{"formula": "orthorhombic Ag2Au6Sn", "sg": "Imm2", "xc": "SCAN", "remark": "doubtful: it includes the strain energy of another functional's geometry", "energy of mixing from Au8Sn and Ag8Sn in the I4/mmm structure [meV/atom]": -47.06}